Calculated properties

| crystal | symmetry | case | functional | distance from the Cl atom to its nearest neighbour, W (charge +1) [Å] | displacement of the Cl atom from the lattice site (charge +1) [Å] |
|---|---|---|---|---|---|
| tungsten trioxide | P2_1/c | chlorine at the oxygen position, 4e Wyckoff site, 2 W neighbours, mean distance 1.97 Å | hybrid DFT (HSE06) | 2.36 | 0.63 |